Ca15Zn4BeO20 (P1)
functional: r²SCANh
energy relative to the most stable decomposition products: 103 meV atom⁻¹

NbSb₃O₈ (Pc)
functional: r²SCAN
density ρ: 6.06 g/cm^3
energy relative to the most stable decomposition products: 4 meV atom⁻¹
crystal binding energy relative to isolated atoms: 4.93 eV per atom